Task: estimate the GGA-PBEsol result for SrSnSe₂ (R3̄m, rhombohedral).
Answer: θD^el 247.2 K

Q: What does HSE give for La₃As₂Te (Immm, orthorhombic)?
A: The θD^el is 267.1 K.

Q: What does r²SCAN give for Ni₃S (Cmcm, orthorhombic)?
A: The θD^el is 406.3 K.

Task: estimate the GGA-PBEsol result for Cd₄Zn₂Se₅Te (Cm, monoclinic).
Answer: θD^el 198.2 K

Task: estimate the HSE result for Ir₂InAl (P4/mmm, tetragonal).
Answer: θD^el 352.2 K

Q: What does GGA-PBEsol give for Hf2TaAlC4 (Pmmm)?
A: The θD^el is 582.2 K.

Task: estimate the GGA-PBEsol result for Au2CuSn (R3m).
Answer: θD^el 119.1 K

Task: estimate the GGA-PBEsol result for ZrAuGa2 (P4/mmm).
Answer: θD^el 298.8 K

Q: What does GGA-PBEsol give for TlScCl₂F₄ (C2/m, monoclinic)?
A: The θD^el is 243.4 K.

Task: estimate the GGA-PBEsol result for CaGa₃ (Pm3̄m, cubic).
Answer: θD^el 326.9 K

Task: estimate the GGA-PBEsol result for ZrAuCuAl (F-43m).
Answer: θD^el 228.6 K

Q: What does PET-OMAD-S (machine-learned potential) give for CrB-type SrSi (Cmcm)?
A: The θD^el is 308.6 K.